Computed values

monoclinic Ti3AlN4 [No. 12], same cell size and shape as Sc3AlN4; WC; electronic density of states near the Fermi level (within about 0.2 eV) 0.478 states/eV per atom
rhombohedral ordered In0.5Al0.5N [No. 166]; GW (G₀W₀@PBE); theoretical electronic band gap 2.6 eV; vs lab value: In0.5Al0.5N (alloy, wurtzite, P63mc): optical gap = 2.56 eV (film, sputtered on sapphire, degenerate n-type 10^20-10^21 cm-3, Burstein-Moss shifted)
hexagonal Mg5In [No. 189], +0.8% (0001) biaxial strain; DFT-PBE; (0001) out-of-plane strain -0.728 %
orthorhombic CuScSSe [No. 25]; DFT-PBEsol; static dielectric constant κ 12
IrSe2 [P-3m1], +2.4% biaxial strain in the (0001) plane; PBE+D3(BJ); DOS at EF 0.660 states/eV per atom; mean magnitude of the group velocity on the Fermi surface 3.985 10⁵ m/s; strain energy 13.80 meV/atom; mean in-plane stress σ∥ (positive = tensile) 4.610 GPa
orthorhombic CaSrTi2O6 [No. 25]; r2SCAN+rVV10; E_form -3.5 eV atom⁻¹
Ti3V3GaGe [R3]; PET-OMAD-S (machine-learned potential); E_form -0.3 eV atom⁻¹
cubic CsPbCl3 [Pm-3m]; DFT (LDA); theoretical smallest direct gap 1.322 eV